Within r2SCAN+rVV10, C6H20FeN14O8 in P-1 is found to have a C44 of 12.0 GPa, a C55 of 3.4 GPa, a C66 of 5.8 GPa, a C14 of 2.8 GPa, a C15 of 0.5 GPa and a C16 of 0.6 GPa.
Tl3K2RbBr6 in C2/m, #12 was studied in r2SCAN+rVV10, where its occupation n_6p per Tl atom equals 0.8, its occupation n_4p per Br atom equals 5.6 and its occupied Br 4p band centre relative to the VBM equals -1.32 eV.